Computed values

r2SCAN+rVV10 run on pristine (0001) facet of β-phase Si₃N₄, surface Si atom (bonded to 3 N, and to N of the adsorbate; 0.2 Å below the adsorbate-free surface's top heavy atom; one of 3 alike) beside intact adsorbed Zr(NEtMe)4, coverage 0.67 per nm² (remark: the surface is metastable, as it has a lower form; partly dissociated, with a bond stretched by over 18%) finished: shortest Si–N bond = 1.69 Å, maximum Si–N bond length = 1.79 Å, Si–N(ads) bond length = 1.79 Å